DFT results

| compound | theory | shortest bond from adsorbate Al to surface Al [Å] | d$_{min}$(C–Al), adsorbate C to surface Al [Å] | d$_{max}$(Al-C) within the adsorbate [Å] | maximum C-C bond length within the adsorbate [Å] |
|---|---|---|---|---|---|
| Al(CH3CH(CH2)CH3)2Cp adsorbed on Al-terminated θ-CuAl2(001) | rev-vdW-DF2 | 2.75 | 2.08 | 2.03 | 1.54 |